Simulation summary

Zr₈C₂N₃ [C2/m] | r2SCAN meta-GGA | compression modulus 181 GPa
MnNi4Zn3 [I4/mmm] | r2SCAN meta-GGA | compression modulus 166 GPa
Al₄CuCa [Cmcm] | r2SCAN meta-GGA | compression modulus 77 GPa
Ga₄HgAs₄Se [Imm2] | r²SCAN+rVV10 | compression modulus 69 GPa